Computed values

Compound	System	Functional	Remark	¹⁷O QCC (C_Q) [MHz]
amorphous Ga-Zn-O with Ga:Zn = 2:1	O atom (bonded to 1 Ga and 2 Zn; 3.91 Å from the defect) at interstitial H (charge -1; as H on metal; nearest metals Zn at 1.6 Å, Zn at 1.7 Å, Zn at 2.4 Å, Zn at 2.8 Å and Ga at 3.5 Å)	LAK on r²SCAN geometries	such values missed their lab check; a learned potential made the glass; usually not the lowest form at this charge; includes a lasting rearrangement of the glass	-3.44